Simulation summary

compound & system & method & remark & result \\
\hline
amorphous HfO$_{2}$ surface bearing 6.7 OH groups per nm² & reaction Hf(NO3)4 → Hf(NO3)3* + NO3* at a full inhibitor layer of aniline (bound by aniline + OH* → C6H6N* + H2O; 4.2 per nm²), less one molecule per cell,, simulation cell cross-section 1.19 nm² & r²SCAN+rVV10 & not checked against measurements; one patch of a glass that a learned potential made & reaction energy before product desorption, relative to the separated reactants -0.91 eV \\
bare TiN(100) & (ethylcyclopentadienyl)(pyrrolyl)ruthenium adsorbed on a full inhibitor layer of acetic acid (bound by AcOH → C2H3O2* + ½ H2; 5.6 per nm²), 1.78 nm² cell & r²SCAN+rVV10 & its electronic state is in doubt & d(Ru_mol···H_inh), shortest 2.96 Å; h(Ru) of the precursor above the uppermost heavy atom of the unperturbed layer 2.7 Å; net molecular charge in the adsorbed state (Bader partitioning) 0.02 e \\